DFT results

Calculations on Sn4Ge7C5 [Pm] with SOGGA yield a density of states within about 0.4 eV of the Fermi energy of 0.273 states/eV per atom.
With DFT-r2SCAN, we obtain for NbSi [F-43m] a density of states within about 0.4 eV of the Fermi energy of 0.898 states/eV per atom and an energy difference ΔE with respect to the Cmmm phase of 1201 meV per atom.
With DFT-PBEsol, we obtain for Co3GeTe4 [I-42m] (no spin) a density of states within about 0.4 eV of the Fermi energy of 1.054 states/eV per atom and an energy relative to the ferromagnetically initialized state of 6.83 meV per Co atom.
With r2SCAN+rVV10, we obtain for Ca2CrP3 [P-1] (-2% biaxial strain in the (001) plane) a density of states within about 0.4 eV of the Fermi energy of 0.398 states/eV per atom, an E_strained − E_unstrained of 4.428 meV per atom and a mean in-plane stress σ_∥ (positive = tensile) of -1.802 GPa.
With DFT-r2SCAN, we obtain for SrCa2Cr3Ni3P6 [F222] a density of states within about 0.4 eV of the Fermi energy of 0.599 states/eV per atom.
Calculations on C20H12N4NiS8 [P-1] with MS-PBEl yield a density of states within about 0.4 eV of the Fermi energy of 0.091 states/eV per atom, a spin polarization near the Fermi level of -20.53 % and a highest spin moment of any atom of 0.315 Bohr magnetons.
Calculations on La2Ag3Al [Fmmm] (+4.5% shear strain between [001] and [010]) with vdW-DF-cx yield a density of states within about 0.4 eV of the Fermi energy of 0.819 states/eV per atom.
Calculations on MnSe [P63/mmc] (spins parallel) with DFT-HSE06 yield a density of states within about 0.4 eV of the Fermi energy of 0.169 states/eV per atom, a spin polarization near the Fermi level of 40.38 % and a highest spin moment of any atom of 4.398 Bohr magnetons.
With DFT-r2SCAN, we obtain for W3ReO12 [I4mm] a density of states within about 0.4 eV of the Fermi energy of 0.155 states/eV per atom.
With DFT-HSE06, we obtain for CrAu2 [Pnma] (at 3 GPa) a density of states within about 0.4 eV of the Fermi energy of 0.341 states/eV per atom and a highest spin moment of any atom of 4.073 Bohr magnetons.
Calculations on MnRu2As [P4/mmm] (spins up-up-down) with rVV10 yield a density of states within about 0.4 eV of the Fermi energy of 0.794 states/eV per atom, a spin polarization near the Fermi level of 9.30 % and a highest spin moment of any atom of 3.203 Bohr magnetons.
With MS-PBEl, we obtain for CdSnAs2 [Ama2] a density of states within about 0.4 eV of the Fermi energy of 0.117 states/eV per atom.